Calculated properties

With HSE06 hybrid DFT, we obtain for ordered Na₂.₅Li₀.₅Sb [P4/mmm, no. 123] (remark: doubtful: the cell and its end members may not have kept one structure) an energy relative to the composition-weighted average of Li₃Sb and Na₃Sb in their Fm3̄m forms of 59.41 meV atom⁻¹.